Simulation summary

RhCeAs (Pnma, No. 62)
functional: r2SCAN
stiffness coefficient c44: 28.3 GPa
stiffness coefficient c55: 31.6 GPa
stiffness coefficient c66: 38.1 GPa